First-principles data

Q: What does r²SCAN+rVV10 give for (cyclopentadienyl)tris(dimethylamido)hafnium adsorbed on a full inhibitor layer of pivalic acid (bound by tBuCOOH + OH* → C5H9O2* + H2O; 3.3 per nm²), less one molecule per cell, on amorphous HfO₂ with 6.7×10¹⁴ OH/cm² (A = 1.19 nm² per cell) (remark: one patch of a glass that a learned potential made)?
A: The shortest distance from the molecule's H to the surface's H is 1.99 Å, the height of the precursor's Hf above the undisturbed layer's top heavy atom is -0.5 Å and the net Bader charge of the adsorbed molecule is 0.01 e.

Task: estimate the r²SCAN+rVV10 result for H2 adsorbed on a full inhibitor layer of bis(dimethylamino)dimethylsilane (bound by SiMe2(NMe2)2 + H* → SiC4H12N* + C2H7N; 3.1 per nm²) on amorphous Ta₂O₅ with 4.7×10¹⁴ OH/cm² (A = 1.27 nm² per cell) (remark: one patch of a glass that a learned potential made; the slab has a lower form).
Answer: shortest distance from the molecule's H to the surface's H 2.75 Å and net Bader charge of the adsorbed molecule 0.00 e

Task: estimate the r²SCAN+rVV10 result for H2 adsorbed on a full inhibitor layer of 2,2,6,6-tetramethyl-3,5-heptanedione (enol) (bound by Hthd + OH* → C11H19O2* + H2O; 1.4 per nm²) on amorphous SiO₂ with 4.1×10¹⁴ OH/cm² (A = 1.45 nm² per cell) (remark: one patch of a glass that a learned potential made; the reference surface relaxed to a lower form; the slab has a lower form).
Answer: shortest distance from the molecule's H to the surface's H 2.37 Å and net Bader charge of the adsorbed molecule 0.00 e

Task: estimate the r²SCAN+rVV10 result for tricarbonyl(trimethylenemethane)ruthenium adsorbed on a full inhibitor layer of acetylacetone (enol) (bound by Hacac + OH* → C5H7O2* + H2O; 2.8 per nm²) on OH-terminated wz-CoO(0001), 5.7 bridge-bonded OH per nm², a model for cobalt's native oxide (A = 1.40 nm² per cell).
Answer: shortest distance from the molecule's H to the surface's H 2.15 Å, height of the precursor's Ru above the undisturbed layer's top heavy atom 2.1 Å and net Bader charge of the adsorbed molecule -0.02 e

Q: What does r²SCAN+rVV10 give for H2 adsorbed on a-Al₂O₃ (7.2 OH/nm²) after the reaction O-H* + Ru(tmm)(CO)₃ → O-Ru(CO)₃(tmm·H)* (A = 1.11 nm² per cell) (remark: one patch of a glass that a learned potential made; the precursor's own reaction is doubtful; the slab has a lower form)?
A: The shortest distance from the molecule's H to the surface's H is 2.23 Å and the net Bader charge of the adsorbed molecule is 0.00 e.

Q: What does r²SCAN+rVV10 give for H2 adsorbed on a full inhibitor layer of acetylacetone (enol) (bound by Hacac + OH* → C5H7O2* + H2O; 3.0 per nm²) on hydroxylated m-ZrO₂(-111) slab carrying 4.5 bridging OH per nm² (A = 1.33 nm² per cell)?
A: The shortest distance from the molecule's H to the surface's H is 2.02 Å and the net Bader charge of the adsorbed molecule is 0.00 e.

Q: What does r²SCAN+rVV10 give for H2 adsorbed on amorphous Si3N4 with 4.3 NH2 and 4.3 NH per nm², carrying the product of Mo(PhEt)2 → Mo(PhEt)* + PhEt (A = 1.16 nm² per cell) (remark: one patch of a glass that a learned potential made; the precursor's own reaction is doubtful; the slab has a lower form)?
A: The shortest distance from the molecule's H to the surface's H is 2.22 Å and the net Bader charge of the adsorbed molecule is 0.00 e.

Q: What does r²SCAN+rVV10 give for H2 adsorbed on a full inhibitor layer of methanethiol (bound by MeSH → CH3S* + ½ H2; 6.1 per nm²) on bare Cu(111) (1.48 nm² cell)?
A: The shortest distance from the molecule's H to the surface's H is 2.48 Å and the net Bader charge of the adsorbed molecule is 0.00 e.

Q: What does r²SCAN+rVV10 give for (benzene)(1,3-cyclohexadiene)ruthenium adsorbed on Si(100)-(2×1), with one H on each dimer atom (1.18 nm² cell)?
A: The shortest distance from the molecule's H to the surface's H is 2.21 Å.